{"compound": "MnZnCr₃AlSe₈", "space_group": "R3m", "method": "MACE-MPA-0 (machine-learned potential)", "cell volume per atom [Å3/atom]": 21.5}
{"compound": "RhCuAl₄", "space_group": "C2/m", "method": "HSE06 hybrid DFT", "DOS near EF (about ±0.2 eV) [states/eV per atom]": 0.221}
{"compound": "Ag₃CuAl₄Te₈", "space_group": "P-4", "method": "B1WC", "computed VBM–CBM gap [eV]": 2.03}
{"compound": "CrGa₂S₄", "space_group": "P-3m1", "method": "r2SCAN+rVV10", "DOS near EF (about ±0.2 eV) [states/eV per atom]": 0.520, "near-EF spin polarization [%]": 76.83, "highest spin magnetic moment among all atomic sites [Bohr magnetons]": 3.497}